First-principles data

| Compound | Symmetry | Method | Remark | Formation energy from the elements [eV/atom] |
|---|---|---|---|---|
| Zr3Zn3N | Fd-3m | OFR2 | doubtful: it includes the strain energy of another functional's geometry | -0.9 |
| Ag2Zn8Ga | C2/m | optPBE-vdW | doubtful: it includes the strain energy of another functional's geometry | 0.0 |
| Rb2PdH4 | I4/mmm | DFT (PBEsol) | - | -0.3 |
| Y3GaO | Cmcm | HSE06 hybrid DFT | - | -1.5 |
| Mg2Cd3STe4 | Cm | vdW-DF2 | doubtful: it includes the strain energy of another functional's geometry | -0.7 |
| Ta2Nb9 | C2/m | MACE-MPA-0 (machine-learned potential) | - | 0.0 |
| RbLi2F3 | Immm | DFT (PBEsol) | - | -2.8 |
| SrPd2GaSn | P4/nmm | DFT-LDA | doubtful: it includes the strain energy of another functional's geometry | -0.7 |
| Ti2Sn3SSe9 | Cm | DFT-LDA | doubtful: it includes the strain energy of another functional's geometry | -0.6 |
| ZrNb3N4 | P-6m2 | SevenNet-0 (machine-learned potential) | - | -1.2 |
| SrCaMg4Al4N8 | P1 | DFT-LDA | doubtful: it includes the strain energy of another functional's geometry | -1.3 |
| Ni6Zn2C | Fm-3m | r2SCAN+rVV10 | - | -0.2 |
| CoNi2Sn4 | C2/m | r2SCAN+rVV10 | doubtful: it includes the strain energy of another functional's geometry | -0.1 |
| RbSnCl3 | Amm2 | PET-OMat-S (machine-learned potential) | doubtful: it relaxed to a cell whose proportions differ from the given one's by over 8% | -1.6 |
| VTa2Si2 | P4/mbm | mBEEF | - | -0.5 |
| Fe5Ag4Ni | Pmmm | PET-OMat-S (machine-learned potential) | - | 0.3 |